{"compound": "ordered Cr3Sn0.5Si0.5", "space_group": "P3, no. 143", "method": "r2SCAN", "remark": "doubtful", "ρ_calc [g/cm3]": 7.702, "⟨dNN⟩ [Å]": 2.323}
{"compound": "Cu2ZnGeS2Te2", "space_group": "C2, no. 5", "system": "-1.2% biaxial strain in the (001) plane", "method": "r2SCAN", "atomic volume [Å³/atom]": 22.2}
{"compound": "ordered Ge0.25Si0.75", "space_group": "Pmmn, no. 59", "method": "HSE03", "computed min. direct gap [eV]": 1.128}
{"compound": "Sr2Cr2O5", "space_group": "Pmmm", "system": "on the lattice of Sr2Ti2O5", "method": "PBEsol", "computed band gap [eV]": 0.00}